Computed values

Q: What does DFT-r2SCAN give for a (11-20)-oriented hexagonal TiNbAlN surface (P-6m2) (4.5 Å film)?
A: The E_surf is 2.27 J/m².

Task: estimate the DFT-PBEsol result for the (110) surface of Pt5Cu (P4/mmm) (3.9 Å film).
Answer: E_surf 2.24 J/m²

Task: estimate the DFT-HSE06 result for a (110)-oriented tetragonal In2AsSb surface (I-42d) (11.2 Å film) (remark: doubtful: it includes the strain energy of another functional's geometry).
Answer: E_surf 0.47 J/m²

Q: What does DFT-r2SCAN give for a (11-20)-oriented trigonal MgYPt2Si2 surface (P-3m1) (10.5 Å film)?
A: The E_surf is 1.49 J/m².

Task: estimate the DFT-HSE06 result for a (10-10)-oriented hexagonal SrAgIn surface (P-62m) (20.2 Å film) (remark: doubtful: it includes the strain energy of another functional's geometry).
Answer: E_surf 0.66 J/m²

Q: What does DFT-r2SCAN give for the (001) surface of PdCu2 (I4/mmm) (8.9 Å film)?
A: The E_surf is 1.85 J/m².

Q: What does DFT-PBEsol give for a (100)-oriented monoclinic TaIrO4 surface (C2/m) (11.9 Å film)?
A: The E_surf is 1.54 J/m².

Q: What does DFT-r2SCAN give for a (001)-oriented chi-Fe5C2 surface (7.3 Å film) (remark: doubtful)?
A: The E_surf is 2.37 J/m².

Q: What does DFT-PBEsol give for a (110)-oriented cubic Zr2TiAl surface (Fm-3m) (7.2 Å film)?
A: The E_surf is 1.79 J/m².

Task: estimate the DFT-PBEsol result for a (100)-oriented tetragonal Ba2InO3Br surface (P4/nmm) (4.2 Å film).
Answer: E_surf 0.61 J/m²

Task: estimate the rev-vdW-DF2 result for a (100)-oriented tetragonal Ba2Ca2SbBiS surface (I4mm) (7.8 Å film) (remark: doubtful: it includes the strain energy of another functional's geometry).
Answer: E_surf 0.76 J/m²

Task: estimate the PET-MAD-S 1.6 (machine-learned potential) result for a (11-20)-oriented rhombohedral SrCaF2 surface (R-3m) (12.3 Å film).
Answer: E_surf 0.50 J/m²

Q: What does DFT-PBEsol give for a (110)-oriented tetragonal BeCdO2 surface (I-42d) (9.8 Å film)?
A: The E_surf is 1.03 J/m².

Q: What does DFT-HSE06 give for a (110)-oriented tetragonal Ti5CN4 surface (I4/mmm) (8.4 Å film) (remark: doubtful: it includes the strain energy of another functional's geometry)?
A: The E_surf is 1.47 J/m².

Q: What does DFT (LDA) give for a (110)-oriented orthorhombic HfTi2Sb surface (Cmcm) (7.6 Å film) (remark: doubtful: it includes the strain energy of another functional's geometry)?
A: The E_surf is 2.27 J/m².

Task: estimate the PET-OMat-S (machine-learned potential) result for a (001)-oriented orthorhombic Ta5WMo6 surface (Immm) (20.3 Å film).
Answer: E_surf 2.64 J/m²

Task: estimate the HSE03 result for a (110)-oriented tetragonal MgScZr2 surface (P4mm) (4.5 Å film) (remark: doubtful: it includes the strain energy of another functional's geometry).
Answer: E_surf 1.25 J/m²

Task: estimate the DFT-PBEsol result for a (10-10)-oriented trigonal FeCoNi2 surface (P-3m1) (4.3 Å film).
Answer: E_surf 2.48 J/m²

Q: What does DFT-PBEsol give for the (101) surface of Sr2Ag (I4/mcm) (7.9 Å film)?
A: The E_surf is 0.46 J/m².

Task: estimate the r²SCAN+D3(BJ) result for a (010)-oriented monoclinic RhNbO4 surface (P2/c) (11.4 Å film).
Answer: E_surf 1.83 J/m²

Task: estimate the WC result for a (10-10)-oriented hexagonal Y3Au2Ag3 surface (P-62m) (19.1 Å film) (remark: doubtful: it includes the strain energy of another functional's geometry).
Answer: E_surf 1.65 J/m²

Task: estimate the PET-OMat-S (machine-learned potential) result for a (11-20)-oriented trigonal K2Hg2AsSb surface (P3m1) (7.0 Å film).
Answer: E_surf 0.25 J/m²

Q: What does r²SCAN+SOC give for a (100)-oriented tetragonal NbWMo3 surface (I4mm) (7.9 Å film) (remark: doubtful: it includes the strain energy of another functional's geometry)?
A: The E_surf is 3.61 J/m².

Task: estimate the PET-OMAD-S (machine-learned potential) result for a (11-20)-oriented trigonal InSn2Te3 surface (P-3m1) (8.8 Å film).
Answer: E_surf 0.32 J/m²